{"compound": "hexagonal WC", "space_group": "P-6m2", "system": "Ta substituting for W, 1 in 18", "method": "GGA-PBE", "density of states within about 0.4 eV of the Fermi level [states/eV per atom]": 0.185}
{"compound": "Hf2PtNiSn2", "space_group": "R3m", "system": "(11-20) surface, 4.4 Å film", "method": "GGA-PBEsol", "electron affinity [eV]": 3.96}
{"compound": "titanium(IV) sulfide", "space_group": "P-3m1", "system": "atomically thin sheet, 1-layer-thick film", "method": "PET-MAD-S 1.6 (machine-learned potential)", "remark": "doubtful: it includes the strain energy of another functional's geometry", "formation energy [eV per atom]": -1.51}
{"compound": "C1 Ge1 Si2", "space_group": "I-42d", "method": "r²SCAN", "theoretical band gap [eV]": 0.75}
{"compound": "As12 La1 Os4", "space_group": "Im-3", "method": "GGA-PBE", "density of states within about 0.4 eV of the Fermi level [states/eV per atom]": 0.304}
{"compound": "MgCl2", "space_group": "Pmma", "system": "sheet, 1 layer", "method": "rev-vdW-DF2", "electron affinity [eV]": 3.18}
{"compound": "β-zirconium monosilicide(010) surface", "system": "film thickness 10.0 Å", "method": "MACE-MPA-0 (machine-learned potential)", "surface energy [J/m²]": 1.87}
{"compound": "Se4 Sn1 V1", "space_group": "P2/m", "system": "atomically thin sheet, 1-layer-thick film", "method": "LDA", "density of states within about 0.2 eV of the Fermi level [states/eV per atom]": 0.495, "spin polarisation near the Fermi level [%]": 47.68, "largest spin moment on one atom [μB]": 0.947}
{"compound": "Hf1 Mo1 P1", "space_group": "P-62m", "method": "GGA-PBE", "volume [Å³ per atom]": 15.7}
{"compound": "Ca3 Cd1 O4(110) surface", "space_group": "P4/mmm", "system": "film thickness 4.8 Å", "method": "GGA-PBEsol", "electron affinity [eV]": 2.23}
{"compound": "zinc blende Si0.5Ge0.5(110) surface", "system": "6.0-Å-thick slab passivated with hydrogen", "experiment": "Si0.5Ge0.5 (alloy, amorphous): optical gap 1.45 eV (film, hydrogenated a-Si,Ge:H, about 50 at.% Ge, glow discharge, Tauc plot)", "method": "HSEsol", "theoretical band gap [eV]": 2.16}
{"compound": "Cu2 Ga1 In1 Se4", "space_group": "I-4", "system": "substitutional Sn on the Ga site (SnGa), substituted fraction x = 1/4", "method": "PBE+D3(BJ)", "remark": "doubtful: it includes the strain energy of another functional's geometry", "substitution energy [eV]": 1.21}